Simulation summary

We ran PET-MAD-S 1.6+D3(BJ) (machine-learned potential) on WMo₃S₃Se₅ (No. 156) (-3% biaxial strain in the (0001) plane) and found that its volume per atom is 18.6 Å³ per atom.